MACE-MPA-0 (machine-learned potential) run on HfSnSi2O8 (I-4m2) finished: Hill shear modulus = 90.91 GPa, E_VRH = 237.6 GPa, elastic stiffness constant C11 = 361.4 GPa, elastic stiffness constant C12 = 69.29 GPa, elastic stiffness constant C13 = 143.4 GPa, elastic stiffness constant C33 = 444.6 GPa
GW (G0W0@PBE) run on indium gallium aluminum phosphide (In2GaAlP4) (P-4m2) finished: theoretical minimum direct energy gap = 1.970 eV